[GGA-PBE] LaSn3 (lanthanum tristannide) [Pm-3m], at the lattice parameters of LaPb3 (remark: doubtful): mean magnitude of the group velocity on the Fermi surface = 5.289 10⁵ m/s
[PET-OMat-S (machine-learned potential)] Ni3Cu3Sb2 [Pmm2] (remark: without LO-TO splitting): highest Γ-point phonon frequency = 221 cm⁻¹
[DFT-LDA] B20 PtAl [P213]: mean atomic volume = 14.1 Å3/atom
[SevenNet-l3i5 (machine-learned potential)] Au4Co5Sn3 [P3m1] (remark: without LO-TO splitting): highest Γ-point phonon frequency = 217 cm⁻¹
[GGA-PBE] HfZr2NbO8 [C222] (remark: doubtful): N(E) within ~0.4 eV of E_F = 0.329 states/eV per atom
[PW91] InLiO [P4/mmm]: theoretical band gap E_g = 0.00 eV
[DFT-LDA] K2BrI [P4/mmm]: G_H = 12.05 GPa, Young's modulus (Voigt–Reuss–Hill average) = 31.01 GPa, elastic stiffness coefficient c11 = 53.63 GPa, elastic stiffness coefficient c12 = 9.22 GPa, elastic stiffness coefficient c13 = 9.96 GPa
[r2SCAN meta-GGA] Si7C [P3m1], +0.8% axial strain in the [11-20] direction (remark: doubtful: it includes the strain energy of another functional's geometry): strain energy = 1.148 meV per atom
[GGA-PBE] LuZnTlC2 [P-4m2]: formation energy from the elements = 0.77 eV per atom
[PET-OMat-S (machine-learned potential)] In3P2As [Imm2] (remark: without LO-TO splitting): highest Γ-point phonon frequency = 309 cm⁻¹
[PBEsol+D3] PbSiGe6 [Amm2], +0.8% uniaxial strain along [010]: strain energy = 0.489 meV per atom, uniaxial stress (+ tensile, − compressive) = 0.754 GPa
[SevenNet-l3i5 (machine-learned potential)] CrZn13 [C2/m]: bulk modulus K = 80 GPa